First-principles data

Q: What does rev-vdW-DF2 give for CH3C(CH3)C(CH3)CH3 adsorbed on Ru(0001)?
A: The shortest bond from adsorbate C to surface Ru is 2.25 Å and the longest C-C bond length within the adsorbate is 1.51 Å.